DFT results

Cu-for-Al substitution at the Σ5 (310)[001] symmetric tilt grain boundary in IrAl of CsCl type, Al-site substitution at the loosest site, GB area per solute 0.85 nm²
functional: r2SCAN
remark: not checked against measurements
segregation energy E$_{seg}$ (zero: solute substituting in bulk IrAl, negative: bound): 0.44 eV